Calculated properties

rev-vdW-DF2//r2SCAN+rVV10 predicts that the removal of one surface atom as AuI(g) on I adsorbed on clean Au(100), coverage 8.9 nm⁻² (simulation cell with a 1.34 nm² cross-section parallel to the surface) (remark: not checked against measurements; a rebuilt layer, which a real surface needn't reach; an upper bound) has a removal energy (at the easiest site found, with any ligands taken from the surface) of 1.89 eV.
RPBE//r2SCAN+rVV10 gives the removal of one surface atom as ZrBr4(g) on ZrN(100) surface carrying 7.2 adsorbed bromine atoms per nm², with no adsorbates beforehand (simulation cell with a 0.84 nm² cross-section parallel to the surface) (remark: not checked against measurements; an upper bound) a removal energy (at the easiest site found, with any ligands taken from the surface) of 1.65 eV.
r2SCAN+rVV10 gives the removal of one surface atom as SiBr2(g) on initially clean Si(111)-(2×2) adatom–rest-atom surface after adsorption of 5.2 Br atoms per nm² (simulation cell with a 1.53 nm² cross-section parallel to the surface) (remark: not checked against measurements; a rebuilt layer, which a real surface needn't reach; an upper bound) a removal energy (at the easiest site found, with any ligands taken from the surface) of 3.24 eV.
rev-vdW-DF2//r2SCAN+rVV10 gives the removal of one surface atom as CS2(g) on 4H-SiC(11-20) with 3.7 S per nm² adsorbed onto the initially bare surface (simulation cell with a 1.07 nm² cross-section parallel to the surface) (remark: not checked against measurements; an upper bound) a removal energy (at the easiest site found, with any ligands taken from the surface) of 5.33 eV.
RPBE//r2SCAN+rVV10 predicts that the removal of one surface atom as SrBr2(g) on SrO-terminated (001) surface of tetragonal SrTiO3, bare before adsorbing 9.9 HBr per nm² (simulation cell with a 1.21 nm² cross-section parallel to the surface) (remark: not checked against measurements; a lower structure may exist; a rebuilt layer, which a real surface needn't reach; an upper bound) has a removal energy (at the easiest site found, with any ligands taken from the surface) of 2.33 eV.
RPBE//r2SCAN+rVV10 predicts that the removal of one surface atom as Pd(g) on Cl adsorbed on clean Pd(111), coverage 1.3 nm⁻² (simulation cell with a 0.79 nm² cross-section parallel to the surface) (remark: not checked against measurements; an upper bound; its electronic state is in doubt; r2SCAN+rVV10's magnetism here may be an artefact) has a removal energy (at the easiest site found, with any ligands taken from the surface) of 3.69 eV.
rev-vdW-DF2//r2SCAN+rVV10 predicts that the removal of one surface atom as HfF4(g) on aminated monoclinic HfO2(001), with 3.8 bridging NH2 and 3.8 bridging OH per nm², after adsorbing 7.6 HF per nm² (1.05 nm² cell) (remark: not checked against measurements; a rebuilt layer, which a real surface needn't reach; an upper bound; the starting surface has a lower form) has a removal energy (at the easiest site found, with any ligands taken from the surface) of 5.23 eV.
RPBE//r2SCAN+rVV10 predicts that the removal of one surface atom as Mo(g) on initially bare Mo(211), after adsorbing 12.4 N per nm² (0.97 nm² cell) (remark: not checked against measurements; a rebuilt layer, which a real surface needn't reach; an upper bound; its electronic state is in doubt; r2SCAN+rVV10's magnetism here may be an artefact) has a removal energy (at the easiest site found, with any ligands taken from the surface) of 6.59 eV.
RPBE//r2SCAN+rVV10 gives the removal of one surface atom as IrF4(g) on Ir(111) carrying 0.25 ML fcc-site O in a (2×2) overlayer, with 23.6 F atoms per nm² adsorbed (simulation cell with a 1.02 nm² cross-section parallel to the surface) (remark: not checked against measurements; a rebuilt layer, which a real surface needn't reach; an upper bound) a removal energy (at the easiest site found, with any ligands taken from the surface) of -0.44 eV.
rev-vdW-DF2//r2SCAN+rVV10 gives the removal of one surface atom as AsO(g) on GaAs(110) surface carrying 2.2 adsorbed oxygen atoms per nm², with no adsorbates beforehand (simulation cell with a 1.35 nm² cross-section parallel to the surface) (remark: not checked against measurements; a rebuilt layer, which a real surface needn't reach; an upper bound) a removal energy (at the easiest site found, with any ligands taken from the surface) of 4.33 eV.
r2SCAN+rVV10 predicts that the removal of one surface atom as YBr3(g) on otherwise bare Y2O3(111) slab in the bixbyite structure carrying 9.3 adsorbed HBr per nm² (simulation cell with a 1.94 nm² cross-section parallel to the surface) (remark: not checked against measurements; a rebuilt layer, which a real surface needn't reach; an upper bound) has a removal energy (at the easiest site found, with any ligands taken from the surface) of 2.72 eV.
HSE06//r2SCAN+rVV10 gives the removal of one surface atom as NH3(g) on GaN(10-10), with one OH on each top Ga and one H on each top N, after adsorbing 1.0 HF per nm² (0.99 nm² cell) (remark: not checked against measurements; a rebuilt layer, which a real surface needn't reach; an upper bound) a removal energy (at the easiest site found, with any ligands taken from the surface) of 0.33 eV.
RPBE//r2SCAN+rVV10 predicts that the removal of one surface atom as CCl4(g) on Cl/diamond(100), coverage 4.0 Cl nm⁻², adsorbed on the clean 2×1 reconstruction with symmetric dimers (simulation cell with a 1.01 nm² cross-section parallel to the surface) (remark: not checked against measurements; an upper bound; its electronic state is in doubt; r2SCAN+rVV10's magnetism here may be an artefact) has a removal energy (at the easiest site found, with any ligands taken from the surface) of 8.35 eV.
r2SCAN+rVV10 gives the removal of one surface atom as GeO(g) on H-passivated Ge(110), one H per top Ge, with 17.7 nm⁻² O added by adsorption (simulation cell with a 1.36 nm² cross-section parallel to the surface) (remark: not checked against measurements; a rebuilt layer, which a real surface needn't reach; an upper bound) a removal energy (at the easiest site found, with any ligands taken from the surface) of 3.88 eV.
r2SCAN+rVV10 gives the removal of one surface atom as Co(g) on Cl adsorbed on clean Co(0001), coverage 1.6 nm⁻² (simulation cell with a 0.63 nm² cross-section parallel to the surface) (remark: not checked against measurements; an upper bound) a removal energy (at the easiest site found, with any ligands taken from the surface) of 6.07 eV.
RPBE//r2SCAN+rVV10 gives the removal of one surface atom as H2O(g) on rearranged form of hydroxylated hexagonal La2O3(0001), with OH, after adsorbing 6.7 HCl per nm² (1.20 nm² cell) (remark: not checked against measurements; a rebuilt layer, which a real surface needn't reach; an upper bound) a removal energy (at the easiest site found, with any ligands taken from the surface) of 1.20 eV.
rev-vdW-DF2//r2SCAN+rVV10 predicts that the removal of one surface atom as NH3(g) on AlN(0001), with OH on three in four of the top Al atoms and H2O on the rest, after adsorbing 6.0 HF per nm² (1.00 nm² cell) (remark: not checked against measurements; a rebuilt layer, which a real surface needn't reach; an upper bound; the polar slab has an unscreened field; the starting surface has a lower form) has a removal energy (at the easiest site found, with any ligands taken from the surface) of 0.73 eV.
RPBE//r2SCAN+rVV10 predicts that the removal of one surface atom as NH3(g) on cubic TaN(100) + 10.4 H/nm² (adsorbed on the bare surface) (simulation cell with a 0.77 nm² cross-section parallel to the surface) (remark: not checked against measurements; a rebuilt layer, which a real surface needn't reach; an upper bound; r2SCAN+rVV10's magnetism here may be an artefact; the slab may be too thin; the starting surface has a lower form) has a removal energy (at the easiest site found, with any ligands taken from the surface) of 1.88 eV.
RPBE//r2SCAN+rVV10 predicts that the removal of one surface atom as H2O(g) on initially bare anatase TiO2(001), after adsorbing 3.1 HF per nm² (1.28 nm² cell) (remark: not checked against measurements; a rebuilt layer, which a real surface needn't reach; an upper bound; the starting surface has a lower form) has a removal energy (at the easiest site found, with any ligands taken from the surface) of 0.10 eV.
rev-vdW-DF2//r2SCAN+rVV10 gives the removal of one surface atom as In(g) on InP(110) surface carrying 2.7 adsorbed nitrogen atoms per nm², with no adsorbates beforehand (simulation cell with a 1.47 nm² cross-section parallel to the surface) (remark: not checked against measurements; a rebuilt layer, which a real surface needn't reach; an upper bound) a removal energy (at the easiest site found, with any ligands taken from the surface) of 3.83 eV.
HSE06//r2SCAN+rVV10 predicts that the removal of one surface atom as AlF3(g) on initially pristine α-Al2O3(1-102) after substitution of 2 F for each of 6.6 O atoms per nm² (simulation cell with a 1.22 nm² cross-section parallel to the surface) (remark: not checked against measurements; a rebuilt layer, which a real surface needn't reach; an upper bound) has a removal energy (at the easiest site found, with any ligands taken from the surface) of 3.54 eV.
r2SCAN+rVV10 gives the removal of one surface atom as TiO2(g) on reconstructed clean C54-TiSi2(001) after adsorption of 3.8 O per nm² (simulation cell with a 1.57 nm² cross-section parallel to the surface) (remark: not checked against measurements; a rebuilt layer, which a real surface needn't reach; an upper bound) a removal energy (at the easiest site found, with any ligands taken from the surface) of 7.27 eV.
r2SCAN+rVV10 gives the removal of one surface atom as GaBr3(g) on surface of amorphous InGaZnO4, initially clean, with HBr adsorbed at an areal density of 7.7 nm⁻² (simulation cell with a 1.16 nm² cross-section parallel to the surface) (remark: not checked against measurements; a rebuilt layer, which a real surface needn't reach; an upper bound; one patch of a glass that a learned potential made) a removal energy (at the easiest site found, with any ligands taken from the surface) of 5.03 eV.
rev-vdW-DF2//r2SCAN+rVV10 gives the removal of one surface atom as RuF4(g) on F adsorbed on clean Ru(10-10), coverage 6.5 nm⁻² (simulation cell with a 0.92 nm² cross-section parallel to the surface) (remark: not checked against measurements; an upper bound; its electronic state is in doubt; r2SCAN+rVV10's magnetism here may be an artefact) a removal energy (at the easiest site found, with any ligands taken from the surface) of 6.90 eV.
RPBE//r2SCAN+rVV10 predicts that the removal of one surface atom as SiCl4(g) on Cl/Si0.5Ge0.5(100)-p(2×2) (buckled dimers) at 6.5 Cl nm⁻², from the clean surface (simulation cell with a 1.23 nm² cross-section parallel to the surface) (remark: not checked against measurements; an upper bound; one random arrangement of the alloy) has a removal energy (at the easiest site found, with any ligands taken from the surface) of 1.58 eV.
RPBE//r2SCAN+rVV10 gives the removal of one surface atom as H2O(g) on initially bare monoclinic ZrO2(-111), after adsorbing 5.3 HBr per nm² (1.33 nm² cell) (remark: not checked against measurements; a rebuilt layer, which a real surface needn't reach; an upper bound) a removal energy (at the easiest site found, with any ligands taken from the surface) of 0.60 eV.
RPBE//r2SCAN+rVV10 gives the removal of one surface atom as WCl5(g) on (2×1) O/W(110) surface (1/2 ML O in 3-fold hollows) with an additional 10.6 adsorbed Cl per nm² (simulation cell with a 1.13 nm² cross-section parallel to the surface) (remark: not checked against measurements; a rebuilt layer, which a real surface needn't reach; an upper bound) a removal energy (at the easiest site found, with any ligands taken from the surface) of -1.42 eV.
rev-vdW-DF2//r2SCAN+rVV10 predicts that the removal of one surface atom as AsCl3(g) on In0.5Ga0.5As(110) surface carrying 12.3 adsorbed chlorine atoms per nm², with no adsorbates beforehand (simulation cell with a 1.46 nm² cross-section parallel to the surface) (remark: not checked against measurements; a rebuilt layer, which a real surface needn't reach; an upper bound; the alloy is an ordered stand-in) has a removal energy (at the easiest site found, with any ligands taken from the surface) of 2.38 eV.